First-principles data

B2 LiMg | r²SCAN+D3(BJ) | bulk modulus: 28 GPa
BiSbSe3 [R3m] | LDA | bulk modulus: 47 GPa